CsSeS3 [P1, No. 1] by r2SCAN+rVV10 → ECS flatness 1.11
Sn3CuNi16GePTeSe [I4mm, No. 107] by r2SCAN → ECS flatness 3.95, proportion of the equilibrium particle surface occupied by the dominant facet type 64 %, weighted surface energy γ̄ (Wulff shape) 0.79 J/m², formation energy at a particle size of 5 nm -0.111 eV per atom, equilibrium crystal shape (ECS) sphericity Ψ 0.69
CsSbTeSe [R3m, No. 160] by r2SCAN+rVV10 (remark: with most of the surface rearranged) → ECS flatness 1
Zn4CuLaSr3Na2Si5 [R3m, No. 160] by r2SCAN+rVV10 → ECS flatness 4.57, proportion of the equilibrium particle surface occupied by the dominant facet type 71 %, weighted surface energy γ̄ (Wulff shape) 0.48 J/m², formation energy at a particle size of 5 nm -0.304 eV per atom
Be2B2O5 [Fdd2, No. 43] by r2SCAN → ECS flatness 4.35, proportion of the equilibrium particle surface occupied by the dominant facet type 70 %, weighted surface energy γ̄ (Wulff shape) 0.35 J/m², formation energy at a particle size of 5 nm -2.628 eV per atom
Bi2IrO6 [P42/mnm] by r2SCAN → ECS flatness 1, proportion of the equilibrium particle surface occupied by the dominant facet type 51 %, weighted surface energy γ̄ (Wulff shape) 0.51 J/m²
Sn8Ru16Ta6Ti2Sr4K [I4mm, No. 107] by r2SCAN+rVV10 → ECS flatness 6.59, weighted surface energy γ̄ (Wulff shape) 0.62 J/m², formation energy at a particle size of 5 nm -0.314 eV per atom, equilibrium crystal shape (ECS) sphericity Ψ 0.54
Al6TlZr6C9Sb2 [P-3m1, No. 164] by r2SCAN+rVV10 → ECS flatness 5.02, proportion of the equilibrium particle surface occupied by the dominant facet type 73 %, weighted surface energy γ̄ (Wulff shape) 0.86 J/m², formation energy at a particle size of 5 nm -0.423 eV per atom
gold [P4132, No. 213] by r2SCAN+rVV10 → ECS flatness 1, elongation ratio of the Wulff shape 1, formation energy at a particle size of 5 nm 0.231 eV per atom
Zn4Pt4La3Ba2K3C12 [P3m1, No. 156] by r2SCAN+rVV10 → ECS flatness 5.65, proportion of the equilibrium particle surface occupied by the dominant facet type 75 %, weighted surface energy γ̄ (Wulff shape) 0.49 J/m², formation energy at a particle size of 5 nm -0.294 eV per atom, equilibrium crystal shape (ECS) sphericity Ψ 0.58